Simulation summary

With PBE0-D3(BJ), we obtain for the gas-phase reaction SiI(OMe)3 → SiI(OMe)2 + OMe a R(Si-O_LG) in the reactant, LG = leaving group of 1.614 angstrom, a summed Wiberg-Mayer bond order to the departing ligand of 0.80, a reciprocal of the compliance constant of the bond that breaks of 511 N/m, a q_Bader(leaving ligand) in the reactant of -0.81 e and an electronic dissociation energy with fragments kept at their geometries in the reactant of 492 kJ mol⁻¹. Calculations on the gas-phase reaction Si(NMe2)(OMe)3 → Si(NMe2)(OMe)2 + OMe with PBE0-D3(BJ) yield a R(Si-O_LG) in the reactant, LG = leaving group of 1.637 angstrom, a summed Wiberg-Mayer bond order to the departing ligand of 0.75, a reciprocal of the compliance constant of the bond that breaks of 466 N/m, a q_Bader(leaving ligand) in the reactant of -0.83 e and an electronic dissociation energy with fragments kept at their geometries in the reactant of 510 kJ mol⁻¹. Calculations on the gas-phase reaction SiBr(OMe)3 → SiBr(OMe)2 + OMe with PBE0-D3(BJ) yield a R(Si-O_LG) in the reactant, LG = leaving group of 1.613 angstrom, a summed Wiberg-Mayer bond order to the departing ligand of 0.79, a reciprocal of the compliance constant of the bond that breaks of 516 N/m, a q_Bader(leaving ligand) in the reactant of -0.81 e and an electronic dissociation energy with fragments kept at their geometries in the reactant of 499 kJ mol⁻¹. With PBE0-D3(BJ), we obtain for the gas-phase reaction SiF3(OSiMe3) → SiF3 + OSiMe3 a R(Si-O_LG) in the reactant, LG = leaving group of 1.580 angstrom, a summed Wiberg-Mayer bond order to the departing ligand of 0.86, a reciprocal of the compliance constant of the bond that breaks of 608 N/m, a q_Bader(leaving ligand) in the reactant of -0.79 e and an electronic dissociation energy with fragments kept at their geometries in the reactant of 597 kJ mol⁻¹. With PBE0-D3(BJ), we obtain for the gas-phase reaction SiMe3(OEt) → SiMe3 + OEt a R(Si-O_LG) in the reactant, LG = leaving group of 1.655 angstrom, a summed Wiberg-Mayer bond order to the departing ligand of 0.77, a reciprocal of the compliance constant of the bond that breaks of 434 N/m, a q_Bader(leaving ligand) in the reactant of -0.83 e and an electronic dissociation energy with fragments kept at their geometries in the reactant of 486 kJ mol⁻¹. Calculations on the gas-phase reaction Si(OMe)3(OiPr) → Si(OMe)2(OiPr) + OMe with PBE0-D3(BJ) yield a R(Si-O_LG) in the reactant, LG = leaving group of 1.626 angstrom, a summed Wiberg-Mayer bond order to the departing ligand of 0.76, a reciprocal of the compliance constant of the bond that breaks of 491 N/m, a q_Bader(leaving ligand) in the reactant of -0.82 e and an electronic dissociation energy with fragments kept at their geometries in the reactant of 516 kJ mol⁻¹. With PBE0-D3(BJ), we obtain for the gas-phase reaction SiCl2(OH2) → SiCl2 + H2O a R(Si-O_LG) in the reactant, LG = leaving group of 2.090 angstrom, a summed Wiberg-Mayer bond order to the departing ligand of 0.38, a reciprocal of the compliance constant of the bond that breaks of 48 N/m, a q_Bader(leaving ligand) in the reactant of 0.01 e and an electronic dissociation energy with fragments kept at their geometries in the reactant of 65 kJ mol⁻¹. With PBE0-D3(BJ), we obtain for the gas-phase reaction Si(OH)3 → Si(OH)2 + OH a R(Si-O_LG) in the reactant, LG = leaving group of 1.640 angstrom, a summed Wiberg-Mayer bond order to the departing ligand of 0.84, a reciprocal of the compliance constant of the bond that breaks of 463 N/m, a q_Bader(leaving ligand) in the reactant of -0.82 e and an electronic dissociation energy with fragments kept at their geometries in the reactant of 374 kJ mol⁻¹. Calculations on the gas-phase reaction SiF3(OiPr) → SiF3 + OiPr with PBE0-D3(BJ) yield a R(Si-O_LG) in the reactant, LG = leaving group of 1.593 angstrom, a summed Wiberg-Mayer bond order to the departing ligand of 0.85, a reciprocal of the compliance constant of the bond that breaks of 575 N/m, a q_Bader(leaving ligand) in the reactant of -0.79 e and an electronic dissociation energy with fragments kept at their geometries in the reactant of 526 kJ mol⁻¹. With PBE0-D3(BJ), we obtain for the gas-phase reaction SiF(OH)3 → SiF(OH)2 + OH a R(Si-O_LG) in the reactant, LG = leaving group of 1.627 angstrom, a summed Wiberg-Mayer bond order to the departing ligand of 0.79, a reciprocal of the compliance constant of the bond that breaks of 504 N/m, a q_Bader(leaving ligand) in the reactant of -0.82 e and an electronic dissociation energy with fragments kept at their geometries in the reactant of 565 kJ mol⁻¹. Calculations on the gas-phase reaction Si(CF3)(OMe)3 → Si(CF3)(OMe)2 + OMe with PBE0-D3(BJ) yield a R(Si-O_LG) in the reactant, LG = leaving group of 1.612 angstrom, a summed Wiberg-Mayer bond order to the departing ligand of 0.80, a reciprocal of the compliance constant of the bond that breaks of 519 N/m, a q_Bader(leaving ligand) in the reactant of -0.80 e and an electronic dissociation energy with fragments kept at their geometries in the reactant of 510 kJ mol⁻¹. Calculations on the gas-phase reaction Si(OMe)3(Me-amd) → Si(OMe)2(Me-amd) + OMe (Me-amd: N,N'-dimethylacetamidinato) with PBE0-D3(BJ) yield a R(Si-O_LG) in the reactant, LG = leaving group of 1.638 angstrom, a summed Wiberg-Mayer bond order to the departing ligand of 0.74, a reciprocal of the compliance constant of the bond that breaks of 457 N/m, a q_Bader(leaving ligand) in the reactant of -0.82 e and an electronic dissociation energy with fragments kept at their geometries in the reactant of 519 kJ mol⁻¹.